Calculated properties

1. Sc in place of one Si atom 0.4 Å below the Sc-terminated ScSi(010) surface, axes c < a < b: rev-vdW-DF2 (remark: this method missed its lab check on pure metals; run without spin, though it may be magnetic) substitution energy (Sc taken from solid Sc, Si returned to solid Si) 2.53 eV
2. Zr_Mo in MoSi₂(101̄1) (hexagonal, Si termination, site depth 1.2 Å): r²SCAN+rVV10 on rescaled rev-vdW-DF2 geometries (remark: the same calculation in rev-vdW-DF2 missed its lab check on pure metals) substitution energy (Zr taken from solid Zr, Mo returned to solid Mo) -0.46 eV, segregation energy (from the like site 4.6 Å deep, negative if this site is favored) -0.77 eV
3. substitutional Ti at a site 0.7 Å below the Mo(111) surface: rev-vdW-DF2 (remark: this method missed its lab check on pure metals) substitution energy (Ti taken from solid Ti, Mo returned to solid Mo) -0.49 eV, segregation energy (from the like site 5.2 Å deep, negative if this site is favored) 0.10 eV
4. substitutional S on the Si site 0.5 Å below the Si/Ti-terminated C54-TiSi₂(131) surface, indexed with a < b < c: rev-vdW-DF2 (remark: this method missed its lab check on pure metals; run without spin, though it may be magnetic) substitution energy (S taken from gaseous H2S minus H2, Si returned to solid Si) -0.98 eV, segregation energy (from the like site 4.6 Å deep, negative if this site is favored) -0.57 eV
5. Al₃Ti(110) slab with one Ir atom substituted at the Ti site 1.3 Å below its Al-terminated surface: r²SCAN+rVV10 on rescaled rev-vdW-DF2 geometries (remark: the same calculation in rev-vdW-DF2 missed its lab check on pure metals) substitution energy (Ir taken from solid Ir, Ti returned to solid Ti) -0.33 eV, segregation energy (from the like site 4.0 Å deep, negative if this site is favored) 0.01 eV
6. substitutional Sc at a top-layer Al site of the Al-terminated RuAl(100) surface: r²SCAN+rVV10 on rescaled rev-vdW-DF2 geometries (remark: the same calculation in rev-vdW-DF2 missed its lab check on pure metals) substitution energy (Sc taken from solid Sc, Al returned to solid Al) -0.45 eV, segregation energy (from the like site 5.8 Å deep, negative if this site is favored) -0.81 eV
7. Sb in place of one N atom 4.8 Å below the N-terminated ε-TaN(10-11) surface: RPBE on rescaled rev-vdW-DF2 geometries (remark: the same calculation in rev-vdW-DF2 missed its lab check on pure metals) substitution energy (Sb taken from gaseous SbH3 minus 3/2 H2, N returned to gaseous NH3 minus 3/2 H2) 8.10 eV
8. substitutional Zr at a site 4.7 Å below the Al(111) surface: r²SCAN+rVV10 on rescaled rev-vdW-DF2 geometries (remark: the same calculation in rev-vdW-DF2 missed its lab check on pure metals) substitution energy (Zr taken from solid Zr, Al returned to solid Al) -1.35 eV
9. Zn in place of one Al atom in the top plane of the Al-terminated NiAl(100) surface: rev-vdW-DF2 (remark: this method missed its lab check on pure metals; the clean slab may be magnetic) substitution energy (Zn taken from solid Zn, Al returned to solid Al) 0.09 eV
10. H in place of one Rh atom 0.7 Å below the stepped Rh(211) surface, H sits at the side of the vacancy, whose formation is included: RPBE on rescaled rev-vdW-DF2 geometries (remark: the same calculation in rev-vdW-DF2 missed its lab check on pure metals) substitution energy (H taken from gaseous ½ H2, Rh returned to solid Rh) 0.75 eV, segregation energy (from the like site 4.5 Å deep, negative if this site is favored) -0.99 eV
11. Al-terminated γ-TiAl(110) with one Ti atom replaced by Zr at a depth of 4.2 Å, Miller indices refer to the four-atom cell: rev-vdW-DF2 (remark: this method missed its lab check on pure metals) substitution energy (Zr taken from solid Zr, Ti returned to solid Ti) 0.09 eV
12. substitutional Pt at the Si site 0.7 Å below the Si/Ti-terminated TiSi(210) surface, unit-cell axes b < c < a: r²SCAN+rVV10 on rescaled rev-vdW-DF2 geometries (remark: the same calculation in rev-vdW-DF2 missed its lab check on pure metals) substitution energy (Pt taken from solid Pt, Si returned to solid Si) 0.12 eV, segregation energy (from the like site 5.0 Å deep, negative if this site is favored) -0.30 eV
13. substitutional Bi on the W site in amorphous W₄N, averaged over sites: RPBE on r²SCAN geometries (remark: not checked against measurements; a learned potential made the glass) substitution energy (against bulk Bi and bulk W) 2.74 eV
14. Sb on Mo's site in amorphous MoN, mean over sites: r²SCAN (remark: not checked against measurements; a learned potential made the glass) substitution energy (against bulk Sb and bulk Mo) 3.34 eV
15. Sc in place of one Cu atom 2.5 Å below the Cu(110) surface: RPBE on rescaled rev-vdW-DF2 geometries (remark: the same calculation in rev-vdW-DF2 missed its lab check on pure metals) substitution energy (Sc taken from solid Sc, Cu returned to solid Cu) -0.41 eV, segregation energy (from the like site 3.7 Å deep, negative if this site is favored) -0.28 eV
16. Ta in place of one Ni atom 5.2 Å below the ferromagnetic Ni(100) surface: RPBE on rescaled rev-vdW-DF2 geometries (remark: the same calculation in rev-vdW-DF2 missed its lab check on pure metals) substitution energy (Ta taken from solid Ta, Ni returned to ferromagnetic solid Ni) -0.91 eV
17. substitutional Pd on the W site in amorphous W₂C, averaged over sites: r²SCAN (remark: not checked against measurements; a learned potential made the glass) substitution energy (against bulk Pd and bulk W) 0.41 eV
18. substitutional Ga on the W site in amorphous W₃₉Si₂₃N₃₈, averaged over sites: r²SCAN (remark: not checked against measurements; a learned potential made the glass) substitution energy (against bulk Ga and bulk W) 0.41 eV
19. As_Si in CoSi₂(110) (Co/Si-terminated, site depth 3.8 Å): r²SCAN+rVV10 on rescaled rev-vdW-DF2 geometries (remark: the same calculation in rev-vdW-DF2 missed its lab check on pure metals) substitution energy (As taken from gaseous AsH3 minus 3/2 H2, Si returned to solid Si) 0.14 eV
20. Zn on Pd's site in amorphous Pd80Si20, mean over sites: RPBE on r²SCAN geometries (remark: not checked against measurements; a learned potential made the glass) substitution energy (against bulk Zn and bulk Pd) -0.14 eV
21. H filling a single Rh vacancy 3.3 Å beneath the MnP-type RhSi(011) surface with Si termination, axes b < a < c, H sits at the side of the vacancy, whose formation is included: RPBE on rescaled rev-vdW-DF2 geometries (remark: the same calculation in rev-vdW-DF2 missed its lab check on pure metals) substitution energy (H taken from gaseous ½ H2, Rh returned to solid Rh) 2.83 eV
22. I in place of one Ni atom 3.3 Å below the Ni/Si-terminated NiSi(010) surface, axes b < a < c: RPBE on rescaled rev-vdW-DF2 geometries (remark: the same calculation in rev-vdW-DF2 missed its lab check on pure metals; metastable, as a structure with a displaced host atom lies over 1 eV lower) substitution energy (I taken from gaseous HI minus ½ H2, Ni returned to ferromagnetic solid Ni) 6.23 eV
23. substitutional Au on the Ru site in amorphous Ru₅₀Ti₅₀, averaged over sites: PBEsol on r²SCAN geometries (remark: not checked against measurements; a learned potential made the glass) substitution energy (against bulk Au and bulk Ru) 0.11 eV
24. substitutional Ag at a site 2.2 Å below the Ti(0001) surface: rev-vdW-DF2 (remark: this method missed its lab check on pure metals; magnetic, but relaxed without spin) substitution energy (Ag taken from solid Ag, Ti returned to solid Ti) 0.47 eV, segregation energy (from the like site 4.5 Å deep, negative if this site is favored) 0.36 eV
25. Rh in place of one Si atom in the top plane of the Si-terminated ZrSi2(021) surface, axes c < a < b: rev-vdW-DF2 (remark: this method missed its lab check on pure metals) substitution energy (Rh taken from solid Rh, Si returned to solid Si) 0.60 eV, segregation energy (from the like site 5.6 Å deep, negative if this site is favored) -0.43 eV
26. Zr substituting for one Pt atom in the first layer of the Pt(111) surface: BEEF-vdW on rescaled rev-vdW-DF2 geometries (remark: the same calculation in rev-vdW-DF2 missed its lab check on pure metals) substitution energy (Zr taken from solid Zr, Pt returned to solid Pt) -3.68 eV, segregation energy (from the like site 4.6 Å deep, negative if this site is favored) 0.64 eV
27. TiN(100) with one Ti at 0.2 Å depth replaced by In, In moves off-site on relaxation: rev-vdW-DF2 (remark: this method missed its lab check on pure metals; run without spin, though it may be magnetic) substitution energy (In taken from gaseous InH3 minus 3/2 H2, Ti returned to solid Ti) 1.27 eV, segregation energy (from the like site 4.2 Å deep, negative if this site is favored) -2.90 eV
28. substitutional H at a site 2.2 Å below the Nb(110) surface, H off-centre in the vacancy, vacancy formation energy included: r²SCAN+rVV10 on rescaled rev-vdW-DF2 geometries (remark: the same calculation in rev-vdW-DF2 missed its lab check on pure metals; metastable, as a structure with a displaced host atom lies over 1 eV lower) substitution energy (H taken from gaseous ½ H2, Nb returned to solid Nb) 2.20 eV, segregation energy (from the like site 4.6 Å deep, negative if this site is favored) 0.15 eV
29. substitutional Ir at a top-layer Si site of the Si-terminated TaSi₂(101̄2) surface, Ir moves off-site on relaxation: RPBE on rescaled rev-vdW-DF2 geometries (remark: the same calculation in rev-vdW-DF2 missed its lab check on pure metals) substitution energy (Ir taken from solid Ir, Si returned to solid Si) 1.22 eV, segregation energy (from the like site 4.2 Å deep, negative if this site is favored) 0.07 eV
30. substitutional Ir at the Al site 4.3 Å below the Al/Rh-terminated RhAl(110) surface: BEEF-vdW on rescaled rev-vdW-DF2 geometries (remark: the same calculation in rev-vdW-DF2 missed its lab check on pure metals) substitution energy (Ir taken from solid Ir, Al returned to solid Al) 3.52 eV
31. Si-terminated tetragonal WSi₂(112) with one W atom 5.1 Å below the surface replaced by Pd: RPBE on rescaled rev-vdW-DF2 geometries (remark: the same calculation in rev-vdW-DF2 missed its lab check on pure metals) substitution energy (Pd taken from solid Pd, W returned to solid W) 1.23 eV
32. P on Cu's site in amorphous Cu50Ta50, mean over sites: RPBE on r²SCAN geometries (remark: not checked against measurements; a learned potential made the glass; only 2 sites gave a value) substitution energy (against bulk P and bulk Cu) -1.34 eV